Simulation summary

| Formula | Functional | Remark | Thermochemical threshold energy at 0 K [eV] |
|---|---|---|---|
| gas-phase dissociative electron attachment e⁻ + Rh(EtCp) → Rh + EtCp⁻ | CCSD(T)//ωB97X-D3(BJ) | not checked against measurements; a ground state's spin is unsure; an atom's spin-orbit lowering may be too small | 1.56 |
| electron-induced heterolytic dissociation Cr(CO)<sub>4</sub>(NH<sub>3</sub>) → Cr(CO)<sub>3</sub>(NH<sub>3</sub>)⁻ + CO⁺ in the gas phase | r2SCAN-D4//ωB97X-D3(BJ) | not checked against measurements; the double hybrid and the other functionals disagree | 14.70 |